## BaMgO2 (space group P3121)
DD-r2SCANH with spin-orbit coupling results
calculated electronic band gap: 6.0 eV

## Cd2O5Te (space group C2/c)
DFT-r2SCAN results
calculated electronic band gap: 1.2 eV

## GeMgS2 (space group R-3m)
HSE06 with spin-orbit coupling results
calculated electronic band gap: 1.6 eV

## La6GeTe7 (space group P21)
DFT-HSE06 results
calculated electronic band gap: 0.7 eV

## CaGe5Th4 (space group I4/m)
DFT-r2SCAN results
calculated electronic band gap: 0.0 eV

## IPZn2 (space group I-42d)
DFT-HSE06 results
calculated electronic band gap: 2.7 eV

## NaSr4SiS4 (space group P-421m)
DFT-HSE06 results
calculated electronic band gap: 0.8 eV

## Nb2CoAl3 (space group P4/mmm)
DFT-r2SCAN results
calculated electronic band gap: 0.0 eV

## Ac2Al9 (space group I4/mmm)
DFT-r2SCAN results
calculated electronic band gap: 0.0 eV

## SnVW (space group P4/nmm)
DFT-r2SCAN results
calculated electronic band gap: 0.0 eV

## Li2NaO7P2Tl (space group C222_1)
DFT-HSE06 results
calculated electronic band gap: 5.9 eV

## Ba2HgTe2 (space group P4/nmm)
DFT-HSE06 results
calculated electronic band gap: 1.4 eV

## Cl12CoCr3 (space group P2)
r2SCAN+U+rVV10 results
calculated electronic band gap: 2.0 eV

## Li2NbF6 (space group P-31m)
DFT-r2SCAN results
calculated electronic band gap: 0.6 eV

## Ca3Al2As4 (space group C2/c)
r2SCAN+rVV10 results
calculated electronic band gap: 1.4 eV

## TeSO6 (space group C2/m)
DFT-HSE06 results
calculated electronic band gap: 2.4 eV

## CoSc9Al2Ta3Nb9O48 (space group P1)
DFT-HSE06 results
calculated electronic band gap: 3.2 eV

## TlF3 (space group Pnma)
DD-RSH-CAM with spin-orbit coupling results
calculated electronic band gap: 5.5 eV

## AsBiO3 (space group P2_1/c)
G0W0 with spin-orbit coupling results
calculated electronic band gap: 3.9 eV

## AlGaSe3 (space group Cmc2_1)
r2SCAN+rVV10 results
calculated electronic band gap: 2.1 eV

## Li6ZnGeSi2Te2Se8 (space group P21)
DFT-HSE06 results
calculated electronic band gap: 2.7 eV

## Mg3Se6Si2 (space group P-31c)
DFT-HSE06 results
calculated electronic band gap: 3.2 eV

## Se5TeW3 (space group Cm)
G0W0 with spin-orbit coupling results
calculated electronic band gap: 1.2 eV

## LiMgScTe3 (space group P-31m)
DFT-HSE06 results
calculated electronic band gap: 1.4 eV

## PdPt3Sn4S4 (space group P1)
DFT-HSE06 results
calculated electronic band gap: 0.8 eV

## Ga4Pd3Pt (space group R3)
DFT-r2SCAN results
calculated electronic band gap: 0.0 eV

## FMg16N23Sb8 (space group P1)
r2SCANh results
calculated electronic band gap: 2.4 eV

## Al3As6Ga2In (space group P31m)
DFT-HSE06 results
calculated electronic band gap: 1.6 eV

## BaCdTe2 (space group I4/mcm)
G0W0 with spin-orbit coupling results
calculated electronic band gap: 1.9 eV

## GeHoTe3 (space group R-3)
DFT-HSE06 results
remark: 4f levels left out
calculated electronic band gap: 1.3 eV

## CdSe5SrZn3 (space group P2_13)
DFT-HSE06 results
calculated electronic band gap: 2.2 eV

## AgCr2F7 (space group C2/c)
DFT-r2SCAN results
calculated electronic band gap: 2.5 eV